PBEsol+DMFT at 600 K with a fixed double counting, paramagnetic gives tetragonal CoPdGe (P4/nmm) an E$_{g}$ (DMFT, paramagnetic) of 0.0 eV, a m*/m$_{DFT}$ from DMFT of 1.73, a γ per formula unit (DMFT) of 13.5 mJ/(mol K²), a maximum DMFT instantaneous local moment √⟨m_z²⟩ of 1.46 Bohr magnetons and a maximum persistent local magnetic moment along one axis in the paramagnetic state (DMFT) of 0.52 Bohr magnetons.